First-principles data

Task: estimate the DFT (PBEsol) result for Li2CdTi6C3 (space group Cm).
Answer: magnetic moment 0.06 μB per atom